Calculated properties

## baddeleyite (ZrO2), silicon–silicon defect pair (SiZr–SiZr), charge state 0
DFT (r2SCAN) results
q_Bader(Zr) for one atom 4.0 Å from the defect center: 2.65 e
q_Bader(O) for one atom 4.5 Å from the defect center: -1.29 e
q_Bader(O) for one atom 4.9 Å from the defect center: -1.36 e
q_Bader(Zr) for one atom 5.4 Å from the defect center: 2.67 e